Computed values

monoclinic Na4Sc3InSi8O24 (No. 3) | DFT-r2SCAN | shear modulus: 62 GPa | Young's modulus: 157 GPa